Formula & Space group & Case & Functional & Remark & Result \\
\hline
nitrogen substituting for oxygen in amorphous InGaZnO$_4$ generated with a cooling rate of 270 K/ps & - & charge +1, as N bonded to an O, with O bonded to In at 2.19 Å, In at 2.38 Å, and N bonded to Ga at 1.95 Å, Ga at 1.99 Å, In at 2.24 Å & r²SCAN & a learned potential made the glass & r(O–N) 1.504 Å; highest harmonic vibrational frequency of the defect atoms (host fixed) 778 1/cm; Bader charge of that O -0.86 e; Bader charge of that N -0.92 e \\
molybdenum monophosphide & P-6m2 & dissolved Ge, Δμ$_i$ ≤ 0 and vacancy E$_f$ ≥ 0 as the only bounds on the rich limits, no limits from other compounds & r²SCAN & not checked against measurements & activation energy for interstitial diffusion at equilibrium under Mo-rich conditions, referenced to the most stable site 7.42 eV; activation energy for interstitial diffusion at equilibrium under P-rich conditions, referenced to the most stable site 6.01 eV \\
Pd(111) with 3.8×10¹⁴ cm⁻² Cl adsorbed on the terrace & - & etch step *PdCl + *Cl → PdCl2(g) (the Pd is an adatom, and takes Cl from the terrace), simulation cell with a 1.05 nm² cross-section parallel to the surface & RPBE//r2SCAN+rVV10 & not checked against measurements; its electronic state is in doubt; the open-shell product is less sure & reaction energy including product desorption 1.61 eV; desorption energy of the product molecule 2.02 eV; negative of the adsorption energy of the gaseous product in its most stable adsorbed form found 2.17 eV \\
dinickel silicide & Pnma & tantalum hopping between interstitial positions, lattice parameters b < a < c & optB86b-vdW on r2SCAN geometries & not checked against measurements; the whole cell distorts, so it may depend on the cell's size & migration energy along [010] 1.65 eV; migration barrier in all three dimensions 2.24 eV; solution energy at the highest saddle point, relative to bulk Ta 5.23 eV \\
BHOC(CH$_3$)(CHC(CH$_3$)(O))* → BOC(CH$_3$)(CHC(CH$_3$)(O))* + H* on Mo(111) & - & - & optB88-vdW//rev-vdW-DF2 & not checked against measurements & energy of reaction with all species adsorbed separately -0.08 eV \\
magnesium monoxide & - & complex of scandium at the magnesium position and lithium at the magnesium position, ground-state configuration in each charge state & HSEsol & not checked against measurements & lowest principal elastic dipole moment at charge 0 (positive sign: defect expands the lattice) 2.7 eV; middle principal value of the elastic dipole tensor P$_{ij}$ at q = 0 (positive = expands the crystal) 3.1 eV; maximum eigenvalue of the elastic dipole tensor P$_{ij}$ for q = 0 (positive = expansive) 3.4 eV \\
gallium monoarsenide & - & gallium antisite on the arsenic site, ground-state configuration in each charge state & HSE & - & E(-1/-2) - E$_{VBM}$ 0.74 eV; dε(-1/-2)/dP, referenced to the VBM 8 meV/GPa; linear pressure coefficient of E$_{CBM}$ − ε(-1/-2) 109 meV/GPa \\
fcc Cu Σ9 (114)[1-10] symmetrical tilt grain boundary containing H & - & 0.92 solutes per nm² of boundary & GGA-PBEsol & the same calculation in r2SCAN missed its lab check; a lower structure may exist & minimum segregation energy over all sites, relative to the most stable bulk Cu site (negative if bound) -0.11 eV \\
4H-carborundum & - & complex of sulfur at the carbon position and oxygen at the carbon position, 4H polytype, charge +2, on the C site with 4 Si at 1.89 Å, atom: Si with 2 C at 1.87 to 1.88 Å, 1 O at 1.95 Å, 1 Si at 2.41 Å and 1 S at 2.46 Å, 2.0 Å from the defect & HSE06 ΔSCF on r2SCAN geometries & such values missed their lab check; the frozen core may make Si's shifts 10 to 20% too large & Si 2p XPS chemical shift vs. the equivalent site in the defect-free crystal 1.32 eV; Si 2p core-level binding energy shift relative to the average over Si sites in the perfect crystal 1.34 eV \\
post-reactive complex for WCl$_5$ + Al(C$_2$H$_5$)$_3$ → W(C$_2$H$_5$)Cl$_4$ + Al(C$_2$H$_5$)$_2$Cl (ligand exchange, gas phase) & - & spin-1/2 state & ωB97M-V//ωB97X-D3(BJ) & not checked against measurements; strong spin-orbit coupling is left out & H(298 K) − ΣH(free reactants, 298 K) -177.7 kJ/mol \\
alpha-aluminum(III) oxide & - & interstitial iridium, charge +2, spin 1/2, about Ci symmetry, nucleus: Ir with 6 O at 2.03 to 2.22 Å and 2 Al at 2.29 Å, part of the defect and with the most spin & DD-PBE0 on HSE06 geometries & transition-metal guests' couplings missed their lab check; much of the isotropic part may be the PAW potential's error; the PAW potential made test molecules' isotropic parts too large; the orbital term is left out, and may be large; the isotropic part lacks core polarization & isotropic ¹⁹³Ir hyperfine coupling a 15.3 MHz \\
DEZ adsorbed on the clean Ag(111) surface & - & not dissociated, surface concentration 0.87E14 cm-2 & rev-vdW-DF2 & the same calculation in r2SCAN+rVV10 missed its lab check & E$_{ad}$ (negative values indicate attraction to the surface) -0.64 eV \\
amorphous multicomponent oxide with In, Ga and Zn cations in a mole ratio of 3:2:1 & - & In atom (bonded to 6 O at 2.06 to 2.41 Å) (the lower in coupling of 2 such), quenched, defect-free, sample ID 4 & r2SCAN with semicore states & such values missed their lab check, which had only other elements; a learned potential made the glass & ¹¹⁵In NMR quadrupolar coupling parameter C_Q -316 MHz \\
the aqueous cleavage of the Si-N bond of Si(OSiH3)2(OH)-NHSiH3 (a cluster model of silicon oxynitride) by HF & - & 3 further explicit waters, etchant at 1 mol/L, associative path & ωB97M-V/C-PCM//B3LYP-D4 & this method missed its lab check & relative Gibbs energy of the pre-reactive complex (25 °C, separated reactants as zero) 21.7 kJ/mol \\
amorphous In-Zn oxide (In:Zn = 1:5) & - & Zn atom (bonded to 4 O at 1.95 to 2.03 Å) (the higher in coupling of 2 such), defect-free, quenched sample 4 & r2SCAN with semicore states & such values missed their lab check; a learned potential made the glass & ⁶⁷Zn quadrupole coupling constant (C_Q) 14.2 MHz \\
initially bare Si$_{0.5}$Ge$_{0.5}$(100)-p(2×2) with buckled dimers after adsorption of 1.6 Cl per nm² & - & reaction Cl(g) → Cl(surface), simulation cell with a 1.23 nm² cross-section parallel to the surface & RPBE//r2SCAN+rVV10 & r2SCAN+rVV10 missed its lab check on metals; one random arrangement of the alloy & coverage-averaged reaction energy, 0 → this coverage -3.40 eV \\